At the r2SCAN molecular dynamics level, the recoil ejection of SiBr from the surface of p(2×2)-reconstructed Si(100) slab (initially adsorbate-free, tilted dimers) with Br added at a surface density of 1.7 nm⁻² (SiBr group with 3 Si–Si bonds to the solid and its Si at 2.08 Å below the outermost atom, launched as a whole with 16.93 eV along the outward normal, 1.18 nm² surface cell, T = 0 K, single trajectory) shows a kinetic energy of the SiBr along the normal (at 9.5 fs) of 15.99 eV, a kinetic energy of the SiBr along the normal (at 19.47 fs) of 13.91 eV, a kinetic energy of the SiBr along the normal (at 29.74 fs) of 11.93 eV, a kinetic energy of the SiBr along the normal (at 40.39 fs) of 10.79 eV, a kinetic energy of the SiBr along the normal (at 53.41 fs) of 9.74 eV and a kinetic energy of the SiBr along the normal (at 65.24 fs) of 8.93 eV.